We ran HSE06 hybrid DFT on Al2 Hf1 Mg1 O6 [R3, no. 146] and found that its volume is 9.7 Å³ per atom.

We ran DFT (PBEsol) on Cd2 Ni3 Pt3 [Pmmm, no. 47] (FM state) and found that its lattice constant a is 3.781 Å, its lattice constant b is 3.916 Å, its lattice constant c is 7.667 Å, its density is 14.43 g/cm³ and its mean distance to the nearest neighbour is 2.675 Å.

We ran MACE-MPA-0 (machine-learned potential) on Ga6O [R-3m] and found that its volume is 21.2 Å³ per atom.

We ran PET-OMat-S (machine-learned potential) on Se4 Sn1 Ti1 [P4̄2c, no. 112] (P = 1.5 GPa) and found that its volume is 28.6 Å³ per atom.

When SbS2 [Pa-3] is calculated with DFT-LDA, the density of states within about 0.4 eV of the Fermi level is 0.705 states/eV per atom.

We ran MACE-MPA-0 (machine-learned potential) on Al1 As1 In4 N4 [R3m, no. 160] (remark: without LO-TO splitting) and found that its top optical phonon is 695 cm⁻¹.

When ordered Hf₀.₇₅Ti₀.₂₅O₂ [Pmmm, no. 47] (P = 4.5 GPa) is calculated with rev-vdW-DF2, the calculated band gap is 1.63 eV.

We ran DFT-LDA on Na2ScSbTe4 [P2/m] (remark: doubtful: it includes the strain energy of another functional's geometry) and found that its energy of formation is -0.81 eV per atom.

We ran PET-OMAD-S+D3(BJ) (machine-learned potential) on carbon ditelluride [Pbcn, no. 60] (+2.4% (001) biaxial strain) and found that its volume is 25.8 Å³ per atom.

When Hg4 Mg2 S1 Se5 [P3m1, no. 156] (-2% (0001) biaxial strain) is calculated with r2SCAN meta-GGA, the volume is 27.3 Å³ per atom.

When α-V2O5 [Pmmn] (+1.5% shear strain between [001] and [010]) is calculated with r2SCAN meta-GGA, the mean distance to the nearest neighbour is 1.697 Å, the shortest distance from V to its first shell of neighbours is 1.590 Å and the longest distance from V to its first shell of neighbours is 2.034 Å.

We ran DFT (PBEsol) on RePt3O6 [Cmmm] and found that its calculated band gap is 0.00 eV.